Crystal, Space group, System, Theory, Ionization energy [eV]
Pb2SeTe, "Pmmn, No. 59", "(100) facet, 17.7 Å thin film", HSE12, 4.95